Simulation summary

formula  space group  functional  result
K$_{3}$SnCl$_{6}$  R-3, No. 148  r2SCAN+rVV10  enthalpy of formation -1.9 eV atom⁻¹
TlBaAsS$_{4}$  P2$_{1}$/m, No. 11  r2SCAN+rVV10 shifted to the HSE06 gap  refractive index at 589 nm for light polarized at 34° to a 2.44; n$_{b}$(589 nm) 2.47; refractive index (589 nm, 16° from c) 2.55
LuBiTe$_{3}$  R3m, No. 160  r2SCAN + SOC  band gap E$_{g}$ including spin-orbit coupling (r2SCAN) 0.07 eV
TlCu$_{5}$V$_{3}$O$_{13}$  P-1, No. 2  DFT (r2SCAN)  density of states effective mass for electrons 9.9 mₑ; effective density of states for electrons at room temperature 7.8e+20 cm⁻³; energy separation to the next conduction band of the same spin 0.04 eV; hole eff. mass 15 mₑ; valence-band density-of-states effective mass 8.0 mₑ; N$_{v}$ at room temperature 5.7e+20 cm⁻³
Ca$_{3}$TiNb$_{3}$N$_{8}$  R-3m, No. 166  DFT (r2SCAN)  enthalpy of formation -1.4 eV atom⁻¹
HfZrN2  R-3m  DFT (r2SCAN)  5d orbital population per Hf atom (occupied states) 2.3; mean energy of the filled hafnium 5d states measured from the Fermi level -4.93 eV; 4d orbital population per Zr atom (occupied states) 2.5; mean energy of the filled zirconium 4d states measured from the Fermi level -4.09 eV; 2p orbital population per N atom (occupied states) 4.1; mean energy of the filled nitrogen 2p states measured from the Fermi level -5.62 eV
Mg$_{5}$In  Cm, No. 8  DFT (r2SCAN)  average Mg Bader charge 0.43 e; average In Bader charge -2.13 e
NpO$_{2}$(SO$_{4}$)  P2$_{1}$/c, No. 14  DFT (r2SCAN)  atomic volume 15 Å3/atom